Relaxed structures from a DFT study of interstitial H near the interface of pseudomorphic Al0.5Ga0.5N on GaN(0001)

They can include metastable forms and reference structures, such as a clean host or a free molecule. Learned potentials proposed many of the starting structures, and made any amorphous part.

A periodic cell (Al80Ga240HN320, net moment 1 μB), relaxed in HSE06:
641
Lattice="12.7344 11.0283 0 -12.7344 11.0283 0 0 0 25.6158" pbc="T T T"
N 0.005 1.842 0.723
N -4.775 4.597 0.682
N -1.586 4.599 0.724
N 1.595 4.596 0.675
N 4.782 4.6 0.724
N -6.367 7.354 0.681
N -3.179 7.355 0.725
N 0.001 7.352 0.68
N 3.186 7.357 0.734
N 6.374 7.357 0.695
N -11.137 10.114 0.724
N -7.959 10.112 0.68
N -4.771 10.112 0.726
N -1.591 10.109 0.682
N 1.596 10.113 0.727
N 4.776 10.111 0.686
N 7.966 10.115 0.731
N 11.144 10.112 0.683
N -9.549 12.87 0.675
N -6.362 12.867 0.733
N -3.182 12.866 0.686
N 0.005 12.869 0.728
N 3.184 12.867 0.683
N 6.371 12.87 0.728
N 9.552 12.869 0.682
N -4.768 15.627 0.695
N -1.584 15.627 0.732
N 1.593 15.624 0.684
N 4.78 15.627 0.727
N -3.175 18.386 0.733
N 0.002 18.382 0.684
N 3.188 18.384 0.726
Ga -3.186 3.677 1.333
Ga 0.01 3.682 1.344
Ga 3.184 3.677 1.332
Ga -4.779 6.433 1.334
Ga -1.584 6.438 1.346
Ga 1.589 6.431 1.335
Ga 4.784 6.439 1.348
Ga -9.543 9.196 1.347
Ga -6.37 9.19 1.334
Ga -3.176 9.194 1.348
Ga -0.002 9.188 1.335
Ga 6.366 9.194 1.341
Ga -7.963 11.947 1.335
Ga -1.593 11.945 1.337
Ga 4.773 11.947 1.337
Ga 11.141 11.948 1.334
Ga -11.133 11.955 1.344
Ga 1.599 11.952 1.35
Ga -6.358 14.71 1.348
Ga -3.182 14.702 1.341
Ga 3.182 14.703 1.336
Ga 6.374 14.71 1.349
Ga -4.773 17.463 1.344
Ga 1.591 17.461 1.336
Ga 4.783 17.467 1.348
Ga -0.001 20.219 1.335
Ga 3.19 9.197 1.352
Ga 9.56 9.198 1.352
Ga -4.767 11.95 1.352
Ga 7.967 11.955 1.35
Ga 0.01 14.708 1.351
Ga -1.581 17.467 1.353
N -3.184 3.677 3.294
N 0.004 3.679 3.3
N 3.183 3.677 3.293
N -4.777 6.434 3.295
N -1.589 6.436 3.302
N 1.591 6.433 3.295
N 4.779 6.436 3.305
N -9.548 9.193 3.302
N -6.368 9.191 3.295
N -3.181 9.192 3.303
N -0.001 9.19 3.296
N 3.186 9.193 3.307
N 6.367 9.192 3.301
N 9.554 9.193 3.307
N -7.961 11.948 3.295
N -4.772 11.949 3.307
N -1.592 11.947 3.297
N 1.595 11.949 3.305
N 4.774 11.948 3.297
N 11.142 11.949 3.295
N -11.139 11.951 3.301
N 7.962 11.951 3.305
N -6.364 14.707 3.305
N -3.183 14.704 3.301
N 0.004 14.706 3.306
N 3.183 14.704 3.297
N 6.37 14.707 3.304
N -4.775 17.462 3.303
N -1.588 17.464 3.307
N 1.591 17.461 3.296
N 4.778 17.464 3.303
N 0 20.219 3.295
Ga 0.001 1.84 3.929
Ga -4.774 4.597 3.933
Ga -1.591 4.596 3.929
Ga 1.594 4.597 3.933
Ga 4.776 4.596 3.931
Ga -6.366 7.354 3.934
Ga -3.184 7.353 3.93
Ga 0.002 7.353 3.934
Ga 3.184 7.353 3.931
Ga 6.369 7.355 3.937
Ga -11.142 10.111 3.929
Ga -7.957 10.111 3.934
Ga -4.776 10.109 3.932
Ga -1.59 10.11 3.935
Ga 1.591 10.11 3.933
Ga 4.777 10.112 3.938
Ga 7.96 10.111 3.934
Ga 11.145 10.112 3.934
Ga -9.549 12.869 3.933
Ga -6.367 12.867 3.931
Ga -3.181 12.867 3.937
Ga 0 12.866 3.933
Ga 3.185 12.868 3.936
Ga 6.367 12.868 3.932
Ga 9.553 12.869 3.934
Ga -4.773 15.625 3.937
Ga -1.591 15.624 3.935
Ga 1.594 15.625 3.936
Ga 4.775 15.624 3.931
Ga -3.182 18.382 3.935
Ga 0.003 18.383 3.935
Ga 3.184 18.381 3.93
N -0.001 1.838 5.888
N -4.777 4.596 5.891
N -1.593 4.595 5.888
N 1.591 4.596 5.891
N 4.774 4.595 5.891
N -6.368 7.353 5.891
N -3.185 7.353 5.889
N -0.001 7.353 5.892
N 3.182 7.352 5.891
N 6.366 7.353 5.895
N -11.144 10.11 5.889
N -7.959 10.11 5.891
N -4.777 10.109 5.891
N -1.593 10.11 5.893
N 1.59 10.109 5.892
N 4.774 10.11 5.895
N 7.957 10.109 5.893
N 11.142 10.11 5.892
N -9.551 12.867 5.891
N -6.368 12.866 5.891
N -3.184 12.866 5.895
N -0.001 12.866 5.892
N 3.183 12.866 5.894
N 6.365 12.866 5.891
N 9.55 12.867 5.891
N -4.776 15.623 5.895
N -1.593 15.623 5.893
N 1.591 15.623 5.893
N 4.774 15.623 5.891
N -3.185 18.38 5.894
N 0 18.381 5.893
N 3.182 18.38 5.89
Ga -3.185 3.677 6.523
Ga -0.002 3.676 6.522
Ga 3.183 3.677 6.524
Ga -4.776 6.434 6.524
Ga -1.594 6.433 6.523
Ga 1.591 6.434 6.524
Ga 4.774 6.433 6.525
Ga -9.552 9.19 6.522
Ga -6.368 9.191 6.524
Ga -3.185 9.19 6.525
Ga -0.001 9.191 6.525
Ga 3.182 9.19 6.525
Ga 6.366 9.19 6.527
Ga 9.549 9.19 6.525
Ga -11.144 11.947 6.522
Ga -7.96 11.948 6.524
Ga -4.777 11.947 6.525
Ga -1.592 11.947 6.527
Ga 1.59 11.947 6.526
Ga 4.774 11.948 6.526
Ga 7.957 11.947 6.525
Ga 11.141 11.948 6.522
Ga -6.369 14.704 6.525
Ga -3.184 14.704 6.527
Ga -0.001 14.704 6.526
Ga 3.183 14.704 6.525
Ga 6.365 14.704 6.524
Ga -4.776 17.461 6.527
Ga -1.593 17.461 6.526
Ga 1.591 17.462 6.525
Ga 4.774 17.461 6.524
Ga -0.001 20.219 6.523
N -3.188 3.675 8.479
N -0.004 3.676 8.482
N 3.18 3.675 8.482
N -4.778 6.433 8.481
N -1.596 6.433 8.482
N 1.589 6.433 8.482
N 4.772 6.431 8.485
N -9.554 9.188 8.482
N -6.369 9.189 8.481
N -3.187 9.19 8.484
N -0.003 9.19 8.482
N 3.18 9.189 8.485
N 6.364 9.189 8.484
N 9.547 9.189 8.485
N -11.146 11.946 8.482
N -7.962 11.947 8.482
N -4.779 11.946 8.485
N -1.595 11.947 8.484
N 1.589 11.946 8.486
N 4.772 11.946 8.483
N 7.955 11.946 8.484
N 11.138 11.946 8.479
N -6.371 14.704 8.485
N -3.187 14.703 8.484
N -0.003 14.703 8.486
N 3.181 14.703 8.483
N 6.363 14.703 8.484
N -4.779 17.46 8.484
N -1.595 17.459 8.485
N 1.589 17.46 8.482
N 4.772 17.46 8.483
N -0.004 20.217 8.48
Ga -0.006 1.836 9.111
Ga -4.779 4.595 9.113
Ga -1.598 4.594 9.113
Ga 1.589 4.595 9.113
Ga 4.771 4.593 9.119
Ga -6.369 7.352 9.114
Ga -3.189 7.351 9.117
Ga -0.003 7.353 9.113
Ga 3.18 7.351 9.118
Ga 6.364 7.351 9.117
Ga -11.147 10.106 9.113
Ga -7.961 10.108 9.112
Ga -4.78 10.108 9.118
Ga -1.594 10.109 9.116
Ga 1.588 10.107 9.119
Ga 4.773 10.108 9.117
Ga 7.954 10.107 9.118
Ga 11.14 10.108 9.113
Ga -9.553 12.866 9.113
Ga -6.371 12.865 9.118
Ga -3.186 12.866 9.117
Ga -0.004 12.864 9.119
Ga 3.181 12.865 9.116
Ga 6.362 12.864 9.118
Ga 9.548 12.866 9.113
Ga -4.778 15.622 9.117
Ga -1.596 15.621 9.119
Ga 1.59 15.622 9.115
Ga 4.771 15.622 9.117
Ga -3.188 18.378 9.118
Ga -0.002 18.379 9.114
Ga 3.18 18.378 9.116
N -0.011 1.833 11.069
N -4.78 4.595 11.07
N -1.604 4.594 11.072
N 1.587 4.595 11.071
N 4.767 4.591 11.08
N 3.178 7.349 11.078
N -6.37 7.352 11.071
N -3.192 7.351 11.076
N -0.005 7.353 11.069
N 6.363 7.35 11.075
N -11.151 10.102 11.072
N -7.961 10.107 11.068
N -4.783 10.107 11.078
N -1.595 10.109 11.073
N 1.585 10.105 11.079
N 4.772 10.108 11.074
N 7.951 10.105 11.078
N 11.139 10.107 11.069
N -9.555 12.864 11.071
N -6.374 12.865 11.078
N -3.187 12.865 11.074
N -0.007 12.862 11.079
N 3.181 12.865 11.073
N 6.359 12.862 11.078
N 9.546 12.865 11.069
N -4.779 15.622 11.075
N -1.599 15.618 11.079
N 1.589 15.621 11.072
N 4.767 15.62 11.077
N -3.191 18.376 11.077
N -0.003 18.377 11.07
N 3.177 18.376 11.076
Ga -3.194 3.673 11.711
Ga -0.01 3.673 11.693
Ga 3.175 3.672 11.713
Ga -4.783 6.43 11.713
Ga -1.596 6.434 11.701
Ga 1.583 6.434 11.709
Ga 4.772 6.43 11.709
Ga -9.554 9.188 11.7
Ga -6.374 9.187 11.714
Ga -3.187 9.191 11.705
Ga -0.008 9.188 11.716
Ga 3.181 9.188 11.707
Ga 6.36 9.186 11.717
Ga 9.547 9.188 11.703
Ga -11.151 11.942 11.693
Ga -7.964 11.942 11.709
Ga -4.779 11.947 11.707
Ga -1.599 11.944 11.717
Ga 1.589 11.945 11.706
Ga 4.768 11.943 11.716
Ga 7.955 11.946 11.703
Ga 11.133 11.942 11.711
Ga -6.372 14.704 11.709
Ga -3.191 14.701 11.717
Ga -0.003 14.703 11.705
Ga 3.176 14.7 11.715
Ga 6.363 14.703 11.703
Ga -4.782 17.458 11.716
Ga -1.595 17.459 11.704
Ga 1.585 17.457 11.714
Ga 4.772 17.46 11.703
Ga -0.009 20.213 11.711
N 0.011 3.687 13.643
N -11.129 11.953 13.643
N -3.226 3.656 13.677
N 3.14 3.652 13.684
N -4.812 6.414 13.681
N 1.553 6.42 13.673
N 4.8 6.444 13.666
N -1.569 6.451 13.655
N -9.525 9.203 13.654
N -6.402 9.17 13.682
N -3.16 9.208 13.66
N -0.036 9.173 13.683
N 3.21 9.203 13.662
N 6.331 9.169 13.684
N 9.575 9.204 13.658
N -7.99 11.923 13.673
N -1.628 11.929 13.685
N 4.739 11.925 13.684
N 11.102 11.925 13.678
N -4.752 11.965 13.662
N 1.617 11.961 13.661
N 7.982 11.962 13.657
N -6.346 14.722 13.666
N -3.22 14.684 13.684
N 0.026 14.718 13.659
N 3.148 14.683 13.682
N 6.39 14.719 13.657
N -4.809 17.442 13.682
N 1.557 17.44 13.681
N -1.567 17.474 13.658
N 4.801 17.476 13.658
N -0.039 20.193 13.677
Al 1.564 4.597 14.236
Al -9.564 12.844 14.236
Ga -0.008 1.835 14.268
Al -4.786 4.593 14.261
Ga -1.604 4.596 14.269
Ga 4.766 4.591 14.29
Al -6.374 7.349 14.263
Ga 3.18 7.348 14.281
Al 6.363 7.348 14.265
Ga -3.189 7.354 14.276
Al -0.01 7.351 14.262
Ga -11.149 10.101 14.269
Al -7.966 10.104 14.261
Ga -4.779 10.111 14.279
Al -1.599 10.108 14.265
Ga 1.59 10.107 14.28
Al 4.769 10.104 14.267
Ga 7.957 10.108 14.276
Al 11.135 10.104 14.261
Ga -6.373 12.867 14.281
Al -3.191 12.864 14.267
Ga -0.002 12.864 14.279
Al 3.177 12.862 14.265
Ga 6.363 12.865 14.277
Al 9.541 12.863 14.26
Al -4.782 15.622 14.266
Ga -1.594 15.621 14.277
Al 1.586 15.619 14.263
Ga 4.771 15.622 14.276
Ga -3.185 18.378 14.278
Al -0.007 18.373 14.261
Ga 3.181 18.378 14.275
N 1.507 4.584 16.118
N -9.604 12.801 16.118
N 0.015 1.849 16.228
N -4.822 4.577 16.157
N -1.59 4.615 16.224
N -6.406 7.333 16.159
N -0.042 7.334 16.159
N 6.336 7.329 16.16
N -3.165 7.372 16.234
N 3.208 7.359 16.243
N -11.126 10.104 16.224
N -7.998 10.085 16.158
N -4.754 10.129 16.237
N -1.63 10.09 16.162
N 1.618 10.12 16.238
N 4.739 10.085 16.164
N 7.985 10.125 16.234
N 11.105 10.086 16.157
N -3.223 12.847 16.165
N 3.147 12.844 16.161
N 9.509 12.847 16.156
N -6.349 12.885 16.243
N 0.025 12.879 16.237
N 6.388 12.881 16.235
N -4.811 15.608 16.16
N -1.564 15.635 16.235
N 1.557 15.6 16.159
N 4.797 15.638 16.234
N -3.154 18.395 16.237
N -0.036 18.351 16.157
N 3.208 18.391 16.233
N 4.769 4.592 16.267
Ga 3.098 3.628 16.709
Ga -3.211 3.671 16.8
Al -0.032 3.675 16.789
Ga -4.792 6.428 16.803
Al -1.599 6.437 16.796
Ga 1.572 6.42 16.794
Al 4.782 6.435 16.813
Al -9.553 9.186 16.796
Ga -6.382 9.184 16.803
Al -3.185 9.195 16.8
Ga -0.014 9.183 16.804
Al 3.186 9.186 16.807
Ga 6.358 9.184 16.805
Al 9.553 9.191 16.799
Al -11.161 11.924 16.789
Ga -7.982 11.939 16.794
Ga -1.605 11.941 16.806
Al 1.594 11.946 16.802
Ga 4.761 11.938 16.806
Ga 11.12 11.937 16.801
Al -4.778 11.953 16.806
Al 7.957 11.95 16.798
Al -6.363 14.71 16.813
Ga -3.193 14.698 16.805
Al 0.005 14.703 16.799
Ga 3.171 14.695 16.804
Al 6.363 14.706 16.799
Ga -4.782 17.457 16.81
Al -1.588 17.458 16.8
Ga 1.58 17.451 16.803
Al 4.776 17.462 16.799
Ga -0.019 20.2 16.8
N 2.717 3.408 18.592
N -0.082 3.686 18.684
N -1.57 6.457 18.693
N 4.878 6.556 18.699
N -9.521 9.201 18.693
N -3.154 9.214 18.695
N 3.217 9.204 18.702
N 9.584 9.212 18.695
N -11.178 11.875 18.684
N -4.747 11.971 18.702
N 1.626 11.963 18.696
N 7.988 11.978 18.692
N -6.211 14.733 18.699
N 0.049 14.718 18.694
N 6.388 14.724 18.694
N -1.553 17.472 18.695
N 4.808 17.479 18.694
N -3.255 3.659 18.759
N -4.814 6.418 18.763
N 1.556 6.4 18.758
N -6.402 9.174 18.763
N -0.033 9.17 18.764
N 6.356 9.213 18.765
N -8.007 11.935 18.758
N -1.622 11.925 18.766
N 4.739 11.93 18.765
N 11.087 11.919 18.76
N -3.169 14.682 18.766
N 3.153 14.683 18.764
N 1.562 17.438 18.764
N -4.784 17.455 18.775
N -0.053 20.171 18.76
H 3.577 3.906 18.971
Ga -0.02 1.83 19.322
Al -4.803 4.595 19.333
Ga -1.646 4.606 19.336
Al 1.443 4.58 19.319
Al -0.011 7.35 19.328
Ga 3.203 7.344 19.342
Al -6.377 7.352 19.332
Ga -3.184 7.363 19.333
Al 6.413 7.415 19.347
Ga -11.162 10.062 19.337
Al -7.968 10.104 19.328
Ga -4.771 10.119 19.334
Al -1.599 10.104 19.333
Ga 1.601 10.11 19.334
Al 4.771 10.109 19.335
Ga 7.981 10.136 19.337
Al 11.133 10.101 19.332
Al -9.64 12.748 19.319
Ga -6.365 12.889 19.342
Al -3.185 12.861 19.336
Ga 0.01 12.867 19.335
Al 3.176 12.862 19.334
Ga 6.369 12.873 19.334
Al 9.534 12.869 19.331
Al -4.698 15.631 19.347
Ga -1.556 15.624 19.338
Al 1.593 15.616 19.334
Ga 4.778 15.628 19.335
Ga -3.155 18.393 19.34
Al -0.007 18.362 19.335
Ga 3.193 18.38 19.333
Ga 5.073 4.768 19.45
N -4.815 4.579 21.227
N 1.559 4.574 21.207
N -6.403 7.336 21.226
N -0.031 7.331 21.222
N 6.357 7.356 21.24
N -7.994 10.095 21.222
N -1.625 10.088 21.227
N 4.745 10.092 21.23
N 11.113 10.092 21.226
N -3.213 12.848 21.23
N 3.15 12.847 21.227
N -9.587 12.85 21.207
N 9.516 12.853 21.226
N -4.777 15.612 21.24
N 1.563 15.604 21.228
N -0.029 18.359 21.229
N 0.029 1.857 21.287
N -1.568 4.617 21.298
N -3.154 7.373 21.295
N 3.226 7.369 21.303
N -11.112 10.123 21.299
N -4.744 10.13 21.296
N 1.624 10.126 21.297
N 8.001 10.139 21.3
N -6.331 12.895 21.303
N 0.034 12.884 21.297
N 6.398 12.887 21.297
N -1.545 15.643 21.301
N 4.806 15.643 21.297
N -3.139 18.405 21.302
N 3.217 18.4 21.296
N 4.884 4.658 21.398
Ga 3.202 3.688 21.832
Ga -3.198 3.675 21.868
Al 0.003 3.678 21.862
Ga -4.786 6.431 21.864
Al -1.586 6.44 21.864
Ga 1.589 6.427 21.859
Al 4.806 6.477 21.91
Al -9.543 9.195 21.865
Ga -6.377 9.189 21.863
Al -3.178 9.195 21.865
Ga -0.007 9.184 21.863
Al 3.192 9.197 21.867
Ga 6.37 9.205 21.875
Al 9.563 9.2 21.871
Ga -7.967 11.95 21.859
Ga -1.597 11.94 21.866
Ga 4.767 11.945 21.866
Ga 11.132 11.945 21.862
Al -11.141 11.952 21.862
Al -4.765 11.952 21.867
Al 1.6 11.95 21.867
Al 7.968 11.959 21.869
Al -6.314 14.709 21.91
Ga -3.169 14.698 21.876
Al 0.016 14.707 21.87
Ga 3.177 14.699 21.866
Al 6.371 14.71 21.867
Ga -4.768 17.465 21.878
Al -1.577 17.466 21.872
Ga 1.587 17.456 21.866
Al 4.782 17.467 21.866
Ga -0.009 20.211 21.869
N -3.216 3.661 23.825
N 0.04 3.7 23.756
N 3.161 3.664 23.802
N -4.807 6.417 23.823
N 1.564 6.416 23.819
N -1.553 6.457 23.76
N 4.82 6.478 23.794
N -9.512 9.214 23.76
N -6.399 9.174 23.822
N -3.145 9.212 23.761
N -0.03 9.172 23.822
N 3.222 9.216 23.763
N 6.341 9.181 23.832
N 9.591 9.216 23.766
N -7.988 11.933 23.819
N -1.621 11.928 23.825
N 4.745 11.932 23.825
N 11.112 11.932 23.822
N -11.103 11.972 23.756
N -4.734 11.968 23.763
N 1.63 11.97 23.762
N 7.998 11.974 23.764
N -6.307 14.722 23.794
N -3.204 14.686 23.833
N 0.043 14.725 23.765
N 3.154 14.687 23.825
N 6.404 14.728 23.762
N -4.8 17.447 23.836
N 1.563 17.444 23.825
N -1.55 17.484 23.767
N 4.813 17.484 23.761
N -0.031 20.202 23.826
Ga 0.009 1.845 24.387
Al -4.777 4.597 24.399
Ga -1.583 4.602 24.387
Al 1.597 4.595 24.39
Ga 4.793 4.606 24.383
Al -6.369 7.354 24.398
Ga -3.176 7.357 24.389
Al 0.001 7.351 24.396
Ga 3.189 7.364 24.4
Al 6.377 7.363 24.416
Ga -11.133 10.117 24.388
Al -7.96 10.112 24.396
Ga -4.766 10.113 24.39
Al -1.592 10.108 24.398
Ga 1.6 10.115 24.39
Al 4.775 10.112 24.403
Ga 7.972 10.121 24.396
Al 11.144 10.112 24.401
Al -9.549 12.873 24.39
Ga -6.354 12.866 24.4
Al -3.181 12.864 24.403
Ga 0.01 12.87 24.392
Al 3.183 12.867 24.4
Ga 6.375 12.874 24.392
Al 9.551 12.869 24.4
Al -4.761 15.627 24.417
Ga -1.576 15.629 24.397
Al 1.594 15.623 24.401
Ga 4.784 15.63 24.391
Ga -3.169 18.389 24.397
Al 0.002 18.381 24.402
Ga 3.193 18.387 24.39
